formula & space group & system & method & remark & result \\
\hline
bare TiSi$_{2}$(001) in the C54 phase & - & reaction HfCl4 → HfCl3* + Cl* at a full inhibitor layer of ethanol (bound by EtOH → C2H5O* + H*; 5.1 per nm²), less one molecule per cell,, supercell area of 1.57 nm² & rev-vdW-DF2//r²SCAN+rVV10 & not checked against measurements; from a constrained structure, not a true saddle; the inhibitors move aside, over an unknown barrier; the slab has a lower form & E$_{TS}$ relative to the separated reactants -0.88 eV; ΔE‡ shift of the TS level by the inhibitor (inhibited − uninhibited, best site on each) 2.34 eV \\
cubic In$_{2}$O$_{3}$ & - & B$_\text{In}$ center, Wyckoff 24d, CN = 6 (O), d$_{avg}$ = 2.19 Å, optimal growth conditions for incorporation, μ_B = μ_B(element) + (-2.19 eV), μ_In = μ_In(element) + (-0.02 eV) & r²SCAN with HSE06 band edges + a polaron self-interaction correction & not checked against measurements & defect formation energy at the valence band maximum (q = +1) 1.64 eV \\
trigonal OTi$_{3}$ & P312 & r²SCAN geometry & HSE06 & - & ballistic conductance per unit area across the (0001) plane 0.234 ×10¹⁵ S/m²; ballistic conductance per unit area across the (10$\bar{1}$0) plane 0.165 ×10¹⁵ S/m²; ballistic conductance per unit area across the (11$\bar{2}$0) plane 0.168 ×10¹⁵ S/m²; ballistic conductance per unit area across the (10$\bar{1}$1) plane 0.184 ×10¹⁵ S/m² \\
anion dissociation (CF$_{3}$NO⁻ → CF$_{2}$NO + F⁻, gas phase) & - & parent molecule: trifluoronitrosomethane & ωB97M-V//ωB97X-D3(BJ) & not checked against measurements & dissociation energy at 0 K 2.74 eV \\
T-phase (P42/nmc) HfO$_{2}$ (112) film with 8 layers of metal ions and vacuum on both sides & - & indexing cell 3.6 Å × 3.6 Å × 5.2 Å, H$_{2}$O uptake of 5 per 36 Å² per side & r²SCAN+rVV10 & not checked against measurements; the film left that phase as it relaxed, and what it became depends on the search & surface excess stress per side of the slab, parallel to the 5.04 Å cell axis (negative if compressive) -1.15 N/m; excess in-plane normal force per unit width per face perpendicular to the 5.04 Å cell edge (positive in tension) -2.69 N/m; excess shear stress per face along the 5.04 Å cell edge (absolute value) 0.02 N/m \\
tetragonal NW$_{2}$ & I4$_{1}$/amd & silicon atoms randomly occupying tungsten lattice sites, 6.2 defects per 100 lattice sites, i.e. 9% of the W sublattice & r²SCAN on PBEsol geometries & many defects may have changed form on relaxing & N(E$_{F}$) 0.43 states/(eV atom) \\
a 6-atom Au cluster on Cu(111) & - & lowest form found, unreacted with the surface & r²SCAN+rVV10 & this method missed its lab check; a larger cell may hold a lower, longer shape & energy gain per atom on clustering of isolated adatoms (positive if clustering is favorable) 0.22 eV; detachment energy of one atom to an isolated adatom 0.46 eV; excess energy per atom relative to the bulk metal 0.14 eV; per-atom atomization energy of the supported cluster, to free atoms and the bare surface 3.68 eV; binding energy relative to separate adsorbed clusters of 4 and 2 atoms (positive if bound) 0.69 eV; binding energy relative to separate adsorbed clusters of 3 and 3 atoms (positive if bound) 0.54 eV \\
amorphous indium-zinc oxide (1:1 In:Zn) & - & Zn atom (bonded to 4 O at 1.89 to 1.98 Å), quenched sample no. 2, free of defects & LAK on r²SCAN geometries & such values missed their lab check; a learned potential made the glass & electric quadrupole interaction constant C_Q(⁶⁷Zn) -15.7 MHz \\
lone molybdenum atom on a free-standing one-layer 1T-PtS$_{2}$ membrane with one missing S atom in the top face & - & adsorbed state for incidence from below & r²SCAN+rVV10 & - & Mo Bader charge 1.07 e; μ_Mo (Hirshfeld) 3.10 μ_B; net spin moment 4 μ_B; minimum Mo–S distance 2.28 angstrom; minimum Mo–Pt distance 2.64 angstrom \\
amorphous In-Ga oxide (In:Ga = 3:1) & - & Ga atom (bonded to 4 O; 3.30 Å from the defect) at interstitial H (charge -1; as a hydroxyl; nearest metals In at 2.7 Å, In at 2.7 Å, In at 2.7 Å, Ga at 2.8 Å and In at 3.2 Å) & LAK on r²SCAN geometries & such values missed their lab check; a learned potential made the glass; metals trap two of the electrons, and in HSE06 such forms are almost never as stable as charge +1; includes a lasting rearrangement of the glass & ⁷¹Ga quadrupolar coupling constant C_Q 15.6 MHz \\
gas-phase reaction HCl + SiF(OSiH3)3 → HF + SiCl(OSiH3)3 & - & second reactant: a molecular model of a fluoride; surface modeled: silica & ωB97M-V//ωB97X-D3(BJ) & not checked against measurements & activation enthalpy at 298 K relative to the separated reactants on the singlet surface 155.5 kJ mol⁻¹ \\
monoclinic O$_{2}$Zr & P2$_{1}$/c & Pt$_\text{Zr}$ center, charge 0, atom: O with 3 Zr at 2.07 to 2.13 Å, 2.9 Å from the defect & r²SCAN & - & ground-state q$_{Bader}$(O) -1.29 e; Bader charge difference Δq of O (defective minus pristine crystal) 0.07 e \\
gas-phase reaction Sr(dmae)2 → Sr(dmae) + dmae & - & dmae: 2-dimethylaminoethoxo & ωB97M-V//PBE0-D3(BJ) & not checked against measurements & bond dissociation energy at 298 K (as an enthalpy) 436.9 kJ mol⁻¹; ΔG (298 K, 1 bar) 377 kJ mol⁻¹; ΔG (500 K, 1 bar) 333 kJ mol⁻¹; ΔG (700 K, 1 bar) 289 kJ mol⁻¹ \\
gas-phase dissociation B(OiPr)3 → B(OiPr)2 + OiPr & - & - & B2GP-PLYP-D3(BJ)//ωB97X-D3(BJ) & not checked against measurements & D_0 5.83 eV \\
Ca$_{2}$TiO$_{4}$ member of the Ruddlesden-Popper homologous series & - & (001) thin film, -2% biaxial epitaxial strain, Pbca symmetry, a ≤ b along the ideal Ruddlesden-Popper cell axes & LDA & the same calculation in PBEsol on the r2SCAN+rVV10 structure missed its lab check & high-frequency dielectric constant along a 5.24; electronic dielectric constant ε$_{∞}$ along b 5.24; optical dielectric constant along the c axis 4.88 \\
e + GaCl$_{2}$(NSi$_{2}$H$_{6}$) → Cl + GaCl(NSi$_{2}$H$_{6}$)+ + 2e (dissociative ionization, gas phase) & - & - & CCSD(T)//ωB97X-D3(BJ) & not checked against measurements & thermochemical reaction threshold ΔE(0 K) 11.59 eV \\
elementary step cyclo[C(CH$_{2}$CH$_{3}$)(O)CHCHCHCH]* + O* -> cyclo[C(CH$_{2}$CH$_{3}$)(O)CCHCHCH]* + OH* on the Ru(10$\bar{1}$5) surface & - & - & harmonic transition-state theory on r²SCAN+rVV10//rev-vdW-DF2 & the same calculation in rev-vdW-DF2 missed its lab check on barriers & log₁₀(k$_{1}$/s⁻¹), forward step, per site with θ = 1 for each adsorbed reactant, T = 200 °C -2.1; log₁₀(k$_{1}$/s⁻¹), forward step, per site with θ = 1 for each adsorbed reactant, T = 300 °C 0.6; log₁₀(k$_{1}$/s⁻¹), forward step, per site with θ = 1 for each adsorbed reactant, T = 400 °C 2.4; base-10 logarithm of the per-site reverse rate constant in s⁻¹ at 300 °C and unit coverages 2.1 \\
methyl-terminated amorphous SiO$_{2}$ with residual OH (2.8 Si-CH$_{3}$ and 1.4 OH per nm²), a model of SiOCH & - & reaction O-H* + RuCp2 → O-Ru(C5H5)* + CpH (RuCp2 = bis(cyclopentadienyl)ruthenium) at a full inhibitor layer of butylphosphonic acid (bound by BuPO3H2 + OH* → PC4H10O3* + H2O; 0.7 per nm²), supercell area of 1.45 nm² & r²SCAN+rVV10 & one patch of a glass that a learned potential made; the slab may have a lower form & reacting H–C bond distance at the saddle point 1.35 angstrom; reacting Ru–O bond distance at the saddle point 2.11 angstrom; reacting O–H bond distance at the saddle point 1.27 angstrom; reacting Ru-C distance at the transition state, shortest of 5 2.17 angstrom; longest reacting Ru–C distance at the TS (of 5) 3.07 angstrom \\
Cu(acac)2 adsorbed on Al-terminated θ-CuAl2(001) & - & acac: acetylacetonate & optB88-vdW//rev-vdW-DF2 & the same calculation in rev-vdW-DF2 missed its lab check; a bond is so stretched that an adsorbate may be little more than its pieces & adsorbate binding energy (negative = attractive) -4.71 eV; formation energy referenced to solid Cu and gas-phase CH$_{4}$, H$_{2}$O and H$_{2}$ 6.80 eV \\
the reaction MoCl4* → MoCl3* + Cl* on Si-terminated tetragonal MoSi2(112) & - & - & optB88-vdW//rev-vdW-DF2 & this method puts whole depositions too far uphill & reaction energy relative to isolated adsorbed species, without coadsorbate interactions -1.99 eV \\
[Zn(H$_{2}$O)$_{6}$]²⁺ + CHN$_{4}$⁻ = [Zn(CHN$_{4}$)(H$_{2}$O)$_{5}$]⁺ + H$_{2}$O (aqueous) & - & ligand, in any protonation state: tetrazolate & r²SCAN-D4/SMD//B3LYP-D4 with 12 explicit outer waters & the same calculation in ωB97M-V/SMD missed its lab check; the method's mean absolute error on like measurements is 1.9 log units & log10 of the complex formation constant at 25 °C 4.9 \\
free-standing 2H-MoTe$_{2}$ monolayer with an adsorbed H atom & - & - & r²SCAN+rVV10 & the same atoms are lower as another defect; not checked against measurements & defect formation energy in the neutral charge state, with the chemical potential set by H$_{2}$ gas 1.59 eV \\
non-crystalline InGaZnO$_{4}$ formed by cooling at 3 kelvin per picosecond & - & Zn atom (bonded to 4 O at 1.91 to 2.03 Å), quenched sample no. 4, free of defects & LAK on r²SCAN geometries & such values missed their lab check; a learned potential made the glass & electric quadrupole interaction constant C_Q(⁶⁷Zn) -23.2 MHz \\
an isolated pair of neutral Ni and Tl atoms & - & lowest electronic state found, spin-unrestricted & scalar-relativistic r²SCAN & - & number of unpaired electrons (n$_{α}$ − n$_{β}$) at r = 1.4 Å 1; number of unpaired electrons (n$_{α}$ − n$_{β}$) at r = 1.5 Å 1; number of unpaired electrons (n$_{α}$ − n$_{β}$) at r = 1.6 Å 1; number of unpaired electrons (n$_{α}$ − n$_{β}$) at r = 1.8 Å 1; number of unpaired electrons (n$_{α}$ − n$_{β}$) at r = 2 Å 1; number of unpaired electrons (n$_{α}$ − n$_{β}$) at r = 2.2 Å 1 \\
the reaction Co(CH3C(O)CHC(CH2)O)(acac)* → Co(acac)* + CH3C(O)CHC(CH2)O* on Si-terminated CoSi2(111) & - & acac: acetylacetonate & rev-vdW-DF2 & this method missed its lab check; the barrier may be too low, as DFT didn't follow the whole path; the barrier may be far too high, as the path may not begin at the reactant's lowest pose & E$_{TS}$ − E$_{IS}$, with the adsorbed reactant as initial state 0.33 eV \\
gaseous BH2⁻ & - & triplet, anion of: boron dihydride & ωB97X-D3(BJ) & a ground state's spin is unsure & charge on the B atom from Hirshfeld population analysis (HPA) -0.68 e; q$_{Hirshfeld}$ per H atom -0.16 e; unpaired spin population on boron from Hirshfeld analysis 1.74; Hirshfeld spin population on each H atom 0.13 \\
rupture of the Si–N linkage upon HF$_{2}$⁻ attack on Si(NH$_{2}$)(OH)$_{2}$–N(SiH$_{3}$)$_{2}$ (a molecular model of silicon nitride) in aqueous media & - & 1 M etchant, 3 more waters treated explicitly, associative channel, distinct from the lowest-lying path found & r²SCAN-D4/SMD//B3LYP-D4 & this method missed its lab check; ωB97M-V's Si-N barriers are far below those from measured etch rates & Δ‡G at 25 °C (greatest increase from the reactants or any preceding local minimum) 64.9 kJ mol⁻¹ \\
splitting of the silicon model compound Si(SiH$_{3}$)F$_{2}$-SiH$_{3}$ at the Si-Si bond by HCl in water & - & 1 M pre-complexed etchant, +3 explicit H2O, associative route & PBE0-D3(BJ)/SMD//B3LYP-D4 & this method missed its lab check & ΔG of the reactant complex vs. separated reactants (25 °C) 15.5 kJ mol⁻¹; Gibbs free energy of the intermediate (adduct) relative to the separated reactants at 25 °C 28.1 kJ mol⁻¹; G$_{rel}$ of TS2 (Si–Si scission + 2 H transfers, 25 °C, zero at isolated reactants) 119.8 kJ mol⁻¹; Gibbs free energy of the product complex relative to the separated reactants at 25 °C -50.1 kJ mol⁻¹ \\
perovskite CaTiO3 with 1 Nb for Ti and 1 N for O in 8 formula units & - & lowest arrangement found, stress-free, space group P1, pseudocubic axes a ≤ b ≤ c & r²SCAN+rVV10 & this method missed its lab check; functionals disagree on how polar it is; the cell is polar, so this may be a frozen ferroelectric's response & a-axis soft-mode frequency 81 cm^-1; polar soft-mode frequency ω$_{SM}$ along b 81 cm^-1; soft TO mode frequency for E ∥ c 113 cm^-1; soft-mode share of the a-axis lattice permittivity 0.28; soft-mode fraction of the ionic dielectric constant along b 0.26; soft-mode dielectric strength normalised to the sum over all polar phonons (E ∥ c) 0.19 \\
SrTiO$_{3}$ perovskite & - & (111) film at +3% biaxial strain, space group Cc, pseudocubic axes a ≤ b ≤ c & LDA & not checked against measurements & length of lattice vector a 3.909 angstrom; unit-cell edge length b 3.909 angstrom; lattice constant c 3.910 angstrom; volume per formula unit 59.67 Å^3; average inter-octahedral bond angle at the shared anions 169.6 °; largest cell-angle deviation Δθ$_{max}$ from 90° 1.8 ° \\
H$_{3}$O⁺-assisted hydrolytic Si–C bond rupture in aqueous medium (SiF$_{3}$-CH$_{2}$SiH$_{3}$ cluster for SiC or SiCO) & - & 3 additional explicit water molecules, 1 M etchant, associative mechanism & ωB97M-V/C-PCM//B3LYP-D4 & this method missed its lab check; in ωB97M-V/SMD it lies below a neighboring minimum, so is no barrier from that side; the vibrations don't confirm a saddle; probably too high, as the hydronium must stay beside the bond & Gibbs free energy of the first transition state (Si-O bond formation) relative to the separated reactants at 25 °C 77.1 kJ mol⁻¹ \\
S at the coincidence interface of Cu(111) with Si-terminated 3C-SiC(111) & - & one solute atom per 0.72 nm², matched at 13:9 surface cells, rotated by 13.9°, SiC strained by -1.4% and -1.4% & RPBE & not checked against measurements; an idealized interface, with no sites tried inside the SiC & solute binding energy at the most stable site relative to a substitutional site in bulk Cu, negative if bound -1.27 eV \\